Computed values

SrMg30TiO32 (P4/mmm) by r²SCAN+U -> electron eff. mass (ab plane) 0.37 m_0, electron effective mass along c 0.36 m_0
LaRh(BO3)2 (R-3) by r2SCAN -> electron eff. mass (ab plane) 1.9 m_0, electron effective mass along c 2.3 m_0
Zn3CrN4 (Pmn21) by r2SCAN -> electron effective mass along c 1.5 m_0, electron effective mass me* along the a direction 1.9 m_0, me*[010] 3.2 m_0
epsilon-Fe2O3 by r²SCAN+U -> electron effective mass me* along the a direction 4.7 m_0
Mn2GeSe4 (I-42m) by r²SCAN+rVV10 -> electron eff. mass (ab plane) 1.0 m_0, electron effective mass along c 0.84 m_0
Na6Sn2S7 (C2/c) by r2SCAN -> effective mass of electrons at an angle of 15° to the crystallographic a axis 0.37 m_0, me*[010] 0.39 m_0, electron effective mass me* at 15° from the (001) normal 0.45 m_0
Cs2Hg2UTe4 (P2/m) by r²SCAN+rVV10 -> me*[010] 2.7 m_0, electron m* at 3° relative to [101] 5.2 m_0, electron m* at 8° relative to [10−1] 40 m_0
C14H14N4S4 (C2/c) by r²SCAN+rVV10 -> electron effective mass along c 1.7 m_0, me*[010] 4.2 m_0, electron effective mass m* parallel to the reciprocal axis a* 21 m_0
La3CuCo2O9 (P-3c1) by r²SCAN+U -> electron eff. mass (ab plane) 1.5 m_0, electron effective mass along c 22 m_0
In2SnSe3 (P21/m) by r²SCAN+rVV10 -> electron m* at 8° relative to [10−1] 0.34 m_0, me*[010] 0.44 m_0, electron m* at 28° relative to [101] 0.75 m_0
Ba4NpN5 (I4) by r2SCAN -> electron eff. mass (ab plane) 4.1 m_0, electron effective mass along c 8.4 m_0
Ca2ZnZrS5 (Cmc21) by r2SCAN -> electron effective mass me* along the a direction 0.24 m_0, electron effective mass along c 1.5 m_0, me*[010] 9.9 m_0